{"formula": "Al3ScBN5", "sg": "No. 8", "xc": "HSE06", "mean Sc-site bond distance (CN = 4) [Å]": 2.063}
{"formula": "silver zinc scandium selenide (AgZn2ScSe4)", "sg": "No. 6", "xc": "PBEsol", "mean Sc-site bond distance (CN = 4) [Å]": 2.571}
{"formula": "GaScAg4B2S8", "sg": "No. 5", "xc": "HSE06", "mean Sc-site bond distance (CN = 4) [Å]": 2.434}
{"formula": "silver zinc scandium sulfide (Ag2ZnSc2S5)", "sg": "No. 8", "xc": "r2SCAN", "mean Sc-site bond distance (CN = 4) [Å]": 2.453}